Relaxed structures from a DFT study of CH3 adsorbed on Si-terminated C54-TiSi2(111) precovered with 3.9 (Cp) per nm²

They can include metastable forms and reference structures, such as a clean host or a free molecule. Learned potentials proposed many of the starting structures, and made any amorphous part.

A slab (C36H38Si64Ti32), relaxed in rev-vdW-DF2 with the first 40 atoms held:
170
Lattice="13.9682 0 0 -5.9337 13.0041 0 0 0 25" pbc="T T F"
Si 10.981 0.555 6
Si 1.509 2.181 6
Si 6.006 3.806 6
Si 10.502 5.432 6
Si 1.03 7.057 6
Si 5.526 8.683 6
Si -3.946 10.308 6
Si 0.551 11.934 6
Si 8.08 1.548 6.934
Si -1.392 3.174 6.934
Si 3.104 4.799 6.934
Si 7.601 6.425 6.934
Si -1.871 8.05 6.934
Si 2.625 9.676 6.934
Si 7.122 11.301 6.934
Si -2.35 12.927 6.934
Ti 13.449 0.798 7.256
Ti 3.977 2.423 7.256
Ti 8.473 4.049 7.256
Ti -0.999 5.674 7.256
Ti 3.498 7.3 7.256
Ti 7.994 8.925 7.256
Ti -1.478 10.551 7.256
Ti 3.019 12.176 7.256
Ti 6.051 0.165 8.19
Ti 10.548 1.791 8.19
Ti 1.076 3.416 8.19
Ti 5.572 5.042 8.19
Ti 10.068 6.667 8.19
Ti 0.597 8.293 8.19
Ti 5.093 9.918 8.19
Ti -4.379 11.544 8.19
Si 1.948 1.04 8.512
Si 6.445 2.666 8.512
Si 10.941 4.291 8.512
Si 1.469 5.917 8.512
Si 5.965 7.542 8.512
Si -3.506 9.168 8.512
Si 0.99 10.793 8.512
Si 5.486 12.419 8.512
Si 13.012 2.083 9.441
Si -1.452 6.951 9.449
Si 7.524 10.203 9.443
Si 8.477 0.458 9.451
Si 3.515 3.707 9.454
Si 8.001 5.337 9.453
Si 3.018 8.591 9.451
Si -1.938 11.839 9.455
Si 4.346 1.29 9.722
Si 8.836 2.913 9.712
Si -0.629 4.547 9.727
Si 3.865 6.161 9.72
Si -1.112 9.402 9.729
Si 3.382 11.053 9.747
Si 7.883 12.662 9.733
Si 8.36 7.799 9.778
Si 10.963 0.666 10.549
Si 0.463 12.06 10.541
Si 1.426 2.301 10.573
Si 5.913 3.909 10.566
Si 10.462 5.548 10.587
Si 0.923 7.158 10.608
Si 5.478 8.764 10.582
Si -3.983 10.452 10.551
Ti 11.325 3.142 11.088
Ti -3.125 8.035 11.133
Ti 1.351 9.66 11.148
Ti 5.848 11.255 11.116
Ti 6.822 1.534 11.179
Ti 1.85 4.768 11.174
Ti 6.355 6.372 11.202
Ti -3.618 12.938 11.166
Ti 13.418 0.904 11.919
Ti 3.89 2.503 11.88
Ti 8.413 4.075 11.893
Ti -1.088 5.764 11.932
Ti 3.336 7.329 11.882
Ti -1.543 10.64 11.904
Ti 2.996 12.193 12.04
Ti 7.92 8.953 12.077
Si 4.779 0.162 12.225
Si 9.318 1.715 12.163
Si -0.192 3.395 12.187
Si 4.315 4.982 12.244
Si 8.841 6.575 12.23
Si 3.854 9.798 12.186
Si 8.309 11.507 12.174
Si -0.636 8.247 12.262
Si 11.149 0.164 12.908
Si -3.814 9.985 12.906
Si 10.601 4.947 12.953
Si 5.52 8.206 13.026
Si 0.616 11.637 12.951
Si 1.64 1.998 13.117
Si 6.127 3.565 13.069
Si 1.163 6.725 13.176
H -1.593 10.979 13.946
H -1.225 6.006 14.04
H 13.032 1.468 14.107
C -2.581 10.581 14.347
C -2.138 5.447 14.419
C 12.288 0.709 14.466
H 7.091 10.227 14.549
H 8.539 0.278 14.618
C 7.033 9.161 14.746
C 2.338 12.231 14.695
H -3.675 12.543 14.658
H -1.134 3.477 14.945
H 0.813 5.003 14.859
C 3.199 11.148 14.901
H 4.285 11.198 14.876
C 0.961 11.754 14.933
C 1.681 2.025 15.047
H 3.453 5.464 15.046
H 10.513 7.206 14.96
C 8.086 8.292 15.041
C 5.776 8.447 15.024
H 9.136 8.568 15.031
H 7.825 12.062 14.962
H 10.557 2.078 15.056
C 6.308 3.656 15.057
H 6.216 4.747 15.142
C 1.241 5.999 15.057
H -1.775 8.607 15.113
C -3.35 11.604 15.095
C 6.927 12.603 15.249
C 11.181 1.228 15.319
H 8.561 3.47 15.33
C -1.802 4.276 15.256
C 10.95 6.27 15.282
C -2.363 9.495 15.326
C 2.421 10.012 15.292
H 0.184 12.427 15.312
H 2.607 1.558 15.413
H 1.671 3.071 15.392
H 4.88 8.969 15.363
C 1.092 10.376 15.357
H 0.825 1.498 15.499
C 2.64 5.993 15.544
C 7.545 7.06 15.527
H 2.797 9.008 15.482
H 4.182 3.04 15.56
C 7.571 3.075 15.557
C 6.169 7.164 15.56
H 0.263 9.724 15.621
C 5.245 2.845 15.679
H 8.129 6.185 15.806
H 5.463 6.41 15.9
C 0.507 6.797 16.063
H -0.57 6.956 16.066
C 7.269 1.993 16.339
C 11.092 0.442 16.436
C 5.829 1.846 16.41
C -3.599 11.129 16.354
C 6.2 12.448 16.399
C 11.518 4.388 16.454
C 10.759 5.615 16.468
C -2.981 9.83 16.5
C 2.715 6.752 16.678
H 7.986 1.342 16.838
H 5.303 1.074 16.974
C 1.392 7.248 17
H -4.183 11.638 17.12
H 10.347 0.542 17.224
H 6.376 11.694 17.166
H 11.555 3.661 17.264
H 10.123 5.951 17.287
H 3.614 6.958 17.26
H -3.015 9.214 17.398
H 1.153 7.88 17.855

A slab (C36H38Si64Ti32), relaxed in rev-vdW-DF2 with the first 40 atoms held:
170
Lattice="13.9682 0 0 -5.9337 13.0041 0 0 0 25" pbc="T T F"
Si 10.981 0.555 6
Si 1.509 2.181 6
Si 6.006 3.806 6
Si 10.502 5.432 6
Si 1.03 7.057 6
Si 5.526 8.683 6
Si -3.946 10.308 6
Si 0.551 11.934 6
Si 8.08 1.548 6.934
Si -1.392 3.174 6.934
Si 3.104 4.799 6.934
Si 7.601 6.425 6.934
Si -1.871 8.05 6.934
Si 2.625 9.676 6.934
Si 7.122 11.301 6.934
Si -2.35 12.927 6.934
Ti 13.449 0.798 7.256
Ti 3.977 2.423 7.256
Ti 8.473 4.049 7.256
Ti -0.999 5.674 7.256
Ti 3.498 7.3 7.256
Ti 7.994 8.925 7.256
Ti -1.478 10.551 7.256
Ti 3.019 12.176 7.256
Ti 6.051 0.165 8.19
Ti 10.548 1.791 8.19
Ti 1.076 3.416 8.19
Ti 5.572 5.042 8.19
Ti 10.068 6.667 8.19
Ti 0.597 8.293 8.19
Ti 5.093 9.918 8.19
Ti -4.379 11.544 8.19
Si 1.948 1.04 8.512
Si 6.445 2.666 8.512
Si 10.941 4.291 8.512
Si 1.469 5.917 8.512
Si 5.965 7.542 8.512
Si -3.506 9.168 8.512
Si 0.99 10.793 8.512
Si 5.486 12.419 8.512
Si -1.457 6.949 9.445
Si 8.491 0.462 9.46
Si 13.003 2.085 9.451
Si 3.524 3.708 9.455
Si 8.013 5.34 9.466
Si 3.026 8.595 9.45
Si 7.515 10.205 9.45
Si -1.934 11.84 9.451
Si 4.349 1.295 9.739
Si 8.858 2.913 9.737
Si -0.626 4.543 9.723
Si 3.862 6.162 9.721
Si -1.114 9.401 9.719
Si 3.386 11.06 9.749
Si 7.887 12.652 9.721
Si 8.362 7.804 9.766
Si -3.988 10.438 10.549
Si 0.476 12.069 10.542
Si 10.914 0.666 10.571
Si 1.443 2.304 10.579
Si 5.932 3.917 10.572
Si 10.437 5.523 10.598
Si 0.94 7.159 10.598
Si 5.46 8.786 10.552
Ti -3.12 8.018 11.121
Ti 1.35 9.662 11.134
Ti 6.839 1.532 11.204
Ti 11.346 3.134 11.165
Ti 1.861 4.772 11.156
Ti 6.358 6.394 11.203
Ti 5.869 11.272 11.197
Ti -3.602 12.919 11.158
Ti 13.41 0.887 11.854
Ti 3.873 2.492 11.93
Ti 8.385 4.105 11.898
Ti -1.112 5.736 11.906
Ti 3.364 7.354 11.883
Ti -1.533 10.607 11.9
Ti 7.948 8.959 12.044
Ti 2.971 12.235 12.021
Si 4.795 0.133 12.232
Si 9.33 1.762 12.247
Si -0.149 3.366 12.217
Si 4.32 4.989 12.228
Si 3.806 9.846 12.2
Si 8.337 11.522 12.21
Si 8.882 6.557 12.268
Si -0.622 8.204 12.26
Si -3.813 9.998 12.903
Si 0.618 11.603 12.945
Si 11.137 0.299 13.046
Si 5.554 8.391 12.982
Si 1.601 1.901 13.147
Si 6.128 3.577 13.091
Si 1.173 6.754 13.149
Si 10.654 5.096 13.18
H -1.468 10.55 13.994
C -2.527 10.364 14.359
H 8.441 0.229 14.61
H 7.749 9.923 14.717
C 2.288 12.169 14.654
H 12.457 1.357 14.778
H -1.393 3.212 14.837
H 0.271 5.189 14.77
C 7.364 8.909 14.774
C 3.203 11.117 14.809
H 4.285 11.219 14.78
H -3.167 12.489 14.797
C 11.777 0.505 14.94
C 8.112 7.741 14.924
H 9.196 7.687 14.886
H -2.317 8.167 14.94
C 0.944 11.626 14.93
H 3.761 2.737 14.986
H 9.906 3.616 14.951
H 2.92 4.752 15.011
C 1.006 5.984 14.978
C 5.954 8.566 14.984
H 7.426 11.878 14.981
C 1.393 1.742 15.061
C 5.896 3.482 15.088
C 10.657 4.415 15.071
C -2.647 9.166 15.226
C 2.488 9.945 15.215
C -3.104 11.465 15.155
H 0.59 1.035 15.316
C 4.776 2.558 15.333
H 5.688 4.546 15.268
C 7.226 6.673 15.265
C 5.938 7.166 15.347
C 1.146 10.253 15.321
H 0.139 12.249 15.329
C 12.016 3.936 15.422
H 7.522 5.637 15.401
H 2.919 8.96 15.391
H 5.233 9.293 15.364
H 1.123 2.735 15.457
C 2.31 5.511 15.496
C 6.559 12.321 15.468
H 2.307 1.416 15.574
H 5.027 6.608 15.558
H 0.35 9.566 15.596
C 7.034 2.887 15.81
H 10.055 1.633 15.93
H 8.021 3.338 15.895
H -0.406 7.488 15.93
C 10.751 0.797 15.973
C 0.555 6.98 15.97
C 5.23 1.495 16.068
C 10.348 5.403 16.134
H 9.404 5.923 16.25
C -3.562 10.953 16.34
H 4.635 0.64 16.394
C 6.63 1.703 16.367
C -3.277 9.538 16.385
C -1.512 4.596 16.531
C 2.601 6.198 16.642
C 5.996 11.957 16.656
H 7.255 1.023 16.946
C 1.513 7.11 16.935
H -0.539 4.48 17.006
C 11.421 5.508 16.971
C 4.917 12.875 16.968
H -4.082 11.514 17.117
H -3.551 8.868 17.199
H 3.495 6.079 17.255
H 6.308 11.12 17.281
H -2.475 6.16 17.841
H 1.476 7.785 17.79
H 4.287 12.82 17.855

A slab (C36H38Si64Ti32), relaxed in rev-vdW-DF2 with the first 40 atoms held:
170
Lattice="13.9682 0 0 -5.9337 13.0041 0 0 0 25" pbc="T T F"
Si 10.981 0.555 6
Si 1.509 2.181 6
Si 6.006 3.806 6
Si 10.502 5.432 6
Si 1.03 7.057 6
Si 5.526 8.683 6
Si -3.946 10.308 6
Si 0.551 11.934 6
Si 8.08 1.548 6.934
Si -1.392 3.174 6.934
Si 3.104 4.799 6.934
Si 7.601 6.425 6.934
Si -1.871 8.05 6.934
Si 2.625 9.676 6.934
Si 7.122 11.301 6.934
Si -2.35 12.927 6.934
Ti 13.449 0.798 7.256
Ti 3.977 2.423 7.256
Ti 8.473 4.049 7.256
Ti -0.999 5.674 7.256
Ti 3.498 7.3 7.256
Ti 7.994 8.925 7.256
Ti -1.478 10.551 7.256
Ti 3.019 12.176 7.256
Ti 6.051 0.165 8.19
Ti 10.548 1.791 8.19
Ti 1.076 3.416 8.19
Ti 5.572 5.042 8.19
Ti 10.068 6.667 8.19
Ti 0.597 8.293 8.19
Ti 5.093 9.918 8.19
Ti -4.379 11.544 8.19
Si 1.948 1.04 8.512
Si 6.445 2.666 8.512
Si 10.941 4.291 8.512
Si 1.469 5.917 8.512
Si 5.965 7.542 8.512
Si -3.506 9.168 8.512
Si 0.99 10.793 8.512
Si 5.486 12.419 8.512
Si 3.555 3.683 9.437
Si -1.446 6.944 9.441
Si 7.512 10.22 9.447
Si -1.938 11.834 9.444
Si 8.492 0.454 9.46
Si 12.986 2.089 9.462
Si 8.014 5.346 9.455
Si 3.022 8.582 9.451
Si 4.357 1.286 9.721
Si 8.852 2.91 9.735
Si -0.631 4.562 9.711
Si 3.843 6.154 9.697
Si -1.115 9.392 9.715
Si 3.386 11.051 9.746
Si 8.355 7.808 9.757
Si 7.885 12.68 9.756
Si 1.426 2.258 10.505
Si 0.463 12.077 10.532
Si 10.949 0.68 10.594
Si 5.965 3.92 10.572
Si 10.411 5.531 10.599
Si 5.446 8.789 10.55
Si -3.997 10.437 10.552
Si 0.987 7.115 10.766
Ti 1.862 4.709 11.064
Ti -3.158 8.026 11.081
Ti 1.322 9.686 11.103
Ti -3.603 12.91 11.142
Ti 6.838 1.529 11.19
Ti 11.318 3.162 11.15
Ti 6.347 6.408 11.163
Ti 5.868 11.271 11.195
Ti 3.974 2.493 11.889
Ti 8.379 4.093 11.904
Ti -1.178 5.761 11.885
Ti 3.42 7.33 11.875
Ti -1.538 10.602 11.896
Ti 13.382 0.891 11.996
Ti 7.92 8.965 12.04
Ti 2.948 12.218 12.006
Si 4.794 0.132 12.22
Si 9.365 1.732 12.236
Si -0.244 3.471 12.209
Si 4.37 4.961 12.163
Si 8.852 6.57 12.234
Si -0.693 8.209 12.194
Si 3.794 9.825 12.176
Si 8.351 11.523 12.213
Si 1.671 2.188 12.83
Si -3.815 9.982 12.913
Si 0.603 11.597 12.949
Si 5.549 8.307 12.969
Si 11.126 0.132 13.057
Si 6.138 3.513 13.131
Si 10.613 5.157 13.207
H 2.104 7.932 13.581
H 2.869 6.23 13.691
Si 0.354 6.149 13.809
H -1.415 10.462 13.916
C 2.075 6.925 14.058
C -2.472 10.323 14.332
H 12.665 2.178 14.494
H 7.521 9.944 14.487
H 8.308 0.291 14.604
C 12.75 1.113 14.7
C 7.209 8.931 14.73
H 10.262 2.468 14.829
H 8.875 4.726 14.829
H -2.294 8.106 14.834
C 2.148 12.24 14.753
H 0.966 0.778 14.872
H 4.116 11.255 14.918
H -2.877 12.478 14.912
C -0.051 0.403 14.975
H 9.104 7.855 15.03
C 5.813 8.538 14.978
C 3.041 11.195 15.014
C 0.79 11.717 14.978
C 11.598 0.248 15.057
H 3.597 3.22 15.059
C 5.854 3.492 15.113
C 9.951 4.678 15.07
H 2.299 7.08 15.123
C 8.02 7.859 15.101
C -2.529 9.11 15.19
H 5.037 9.26 15.239
C -2.84 11.437 15.231
H 5.892 4.582 15.267
H -0.044 12.357 15.276
C 4.556 2.853 15.42
H 1.233 3.61 15.432
H 10.704 0.666 15.531
C 10.435 3.341 15.45
H -1.07 5.013 15.478
C 2.306 10.058 15.458
C 0.957 10.367 15.462
C -0.08 5.461 15.608
C 7.196 6.823 15.633
C 5.874 7.229 15.583
C 6.264 12.06 15.635
C 7.633 12.151 15.563
H 2.737 9.1 15.738
H 0.139 9.704 15.743
C 6.847 2.697 15.862
H 7.915 2.906 15.901
C 1.06 4.574 15.911
H 5.005 6.661 15.916
H 8.348 11.406 15.904
H 7.556 5.877 16.03
H 5.715 11.236 16.082
C 4.781 1.764 16.218
C 10.37 5.547 16.195
H 10.157 6.609 16.278
C -2.922 9.49 16.445
C 6.199 1.673 16.495
C 0.066 6.591 16.54
C -3.104 10.924 16.472
H 4.023 1.078 16.597
C 11.11 3.422 16.637
H -0.636 7.42 16.617
C 1.84 5.174 16.869
H 6.669 0.909 17.115
H 11.619 2.605 17.149
C 11.055 4.791 17.104
H 2.771 4.775 17.272
C 1.224 6.42 17.257
H -3.085 8.825 17.294
H -3.418 11.496 17.345
H 11.52 5.157 18.019
H 1.622 7.11 18.001

A slab (C36H38Si64Ti32), relaxed in rev-vdW-DF2 with the first 40 atoms held:
170
Lattice="13.9682 0 0 -5.9337 13.0041 0 0 0 25" pbc="T T F"
Si 10.981 0.555 6
Si 1.509 2.181 6
Si 6.006 3.806 6
Si 10.502 5.432 6
Si 1.03 7.057 6
Si 5.526 8.683 6
Si -3.946 10.308 6
Si 0.551 11.934 6
Si 8.08 1.548 6.934
Si -1.392 3.174 6.934
Si 3.104 4.799 6.934
Si 7.601 6.425 6.934
Si -1.871 8.05 6.934
Si 2.625 9.676 6.934
Si 7.122 11.301 6.934
Si -2.35 12.927 6.934
Ti 13.449 0.798 7.256
Ti 3.977 2.423 7.256
Ti 8.473 4.049 7.256
Ti -0.999 5.674 7.256
Ti 3.498 7.3 7.256
Ti 7.994 8.925 7.256
Ti -1.478 10.551 7.256
Ti 3.019 12.176 7.256
Ti 6.051 0.165 8.19
Ti 10.548 1.791 8.19
Ti 1.076 3.416 8.19
Ti 5.572 5.042 8.19
Ti 10.068 6.667 8.19
Ti 0.597 8.293 8.19
Ti 5.093 9.918 8.19
Ti -4.379 11.544 8.19
Si 1.948 1.04 8.512
Si 6.445 2.666 8.512
Si 10.941 4.291 8.512
Si 1.469 5.917 8.512
Si 5.965 7.542 8.512
Si -3.506 9.168 8.512
Si 0.99 10.793 8.512
Si 5.486 12.419 8.512
Si 12.987 2.074 9.44
Si 3.523 3.711 9.44
Si -1.945 11.828 9.449
Si 8.472 0.476 9.45
Si 8.009 5.335 9.466
Si -1.429 6.932 9.45
Si 3.035 8.591 9.454
Si 7.536 10.195 9.45
Si 4.336 1.302 9.734
Si -0.625 4.537 9.698
Si 3.863 6.167 9.742
Si 8.363 7.791 9.728
Si -1.128 9.397 9.708
Si 7.884 12.643 9.72
Si 8.841 2.928 9.757
Si 3.382 11.068 9.757
Si 1.446 2.294 10.535
Si 10.418 5.522 10.533
Si 10.932 0.665 10.553
Si 5.955 3.938 10.582
Si 5.446 8.782 10.56
Si -4.04 10.411 10.611
Si 0.494 12.075 10.554
Si 1.006 7.162 10.678
Ti 11.323 3.153 11.118
Ti 1.863 4.75 11.13
Ti -3.136 8.011 11.089
Ti 1.342 9.695 11.094
Ti -3.629 12.911 11.109
Ti 6.825 1.544 11.199
Ti 6.334 6.417 11.185
Ti 5.885 11.255 11.161
Ti 13.392 0.831 11.895
Ti -1.019 5.737 11.863
Ti 3.382 7.357 11.946
Ti 7.866 9.008 11.894
Ti -1.607 10.571 11.877
Ti 3.891 2.452 12.009
Ti 8.406 4.152 12.002
Si -0.685 8.212 12.148
Si 3.843 9.866 12.15
Ti 2.942 12.251 12.065
Si 4.792 0.064 12.156
Si 9.314 1.797 12.211
Si -0.181 3.347 12.15
Si 8.773 6.703 12.196
Si 4.321 4.989 12.254
Si 8.42 11.441 12.302
Si 11.119 0.273 12.922
Si 10.682 5.381 12.872
Si 1.564 1.801 12.964
Si 6.115 3.476 13.041
Si 0.567 11.522 12.984
Si 5.592 8.392 13.081
Si -3.767 9.884 13.178
Si 1.027 6.222 13.381
H 1.512 8.722 13.831
H 13.481 0.874 13.916
H 3.059 7.835 13.978
C 1.941 7.746 14.078
C 12.424 0.723 14.339
H 8.386 0.422 14.421
H 7.663 5.588 14.406
H 3.528 3.294 14.636
H 0.876 4.102 14.573
H 5.215 1.227 14.664
C 3.263 2.243 14.699
H 11.909 2.903 14.724
C 7.676 4.538 14.685
H -2.045 7.579 14.713
C 2.274 12.389 14.701
C 4.141 1.158 14.788
H 9.37 8.315 14.855
C 1.906 1.733 14.975
C 6.459 3.776 15.05
H 9.823 4.084 14.985
C 1.03 5.086 15.033
C -3.774 9.031 14.998
C 0.934 11.836 14.969
C 12.009 1.9 15.138
C 8.782 3.782 15.074
C 5.587 8.592 15.081
H 4.932 9.474 15.134
H 4.288 11.606 15.15
H 6.809 11.59 15.056
H 1.842 7.599 15.167
H 7.597 9.615 15.194
C 3.209 11.471 15.177
H 0.099 12.481 15.249
C -2.529 12.996 15.16
C 2.076 0.337 15.3
C -2.48 8.381 15.305
H -2.126 11.992 15.284
C 6.525 12.608 15.316
H 5.564 4.309 15.386
H 1.133 2.339 15.457
H -1.139 5.59 15.52
C 6.977 8.789 15.527
H 3.224 4.985 15.632
H -4.676 12.677 15.567
C 8.325 2.603 15.74
H 4.13 6.977 15.75
C 1.157 10.598 15.679
C 6.947 2.609 15.763
C -0.099 5.606 15.841
C 5.134 7.389 15.802
C 2.517 10.382 15.785
C 2.207 5.259 15.901
H 0.363 9.939 16.019
C -3.963 9.999 16.104
H 8.972 1.838 16.163
H 6.318 1.867 16.25
H 2.988 9.514 16.245
H -4.836 10.634 16.236
C 11.803 1.499 16.429
C 7.328 7.764 16.363
C -1.965 8.936 16.442
C 12.078 0.082 16.539
C 6.179 6.903 16.54
H 8.303 7.615 16.826
H -1.036 8.641 16.927
C -2.878 9.949 16.931
C 0.393 6.107 17.014
C 1.825 5.892 17.052
H 11.482 2.139 17.25
H 6.162 6.012 17.168
H 6.048 12.497 17.45
H -0.192 6.576 17.804
H -2.722 10.561 17.819
H 2.485 6.202 17.863
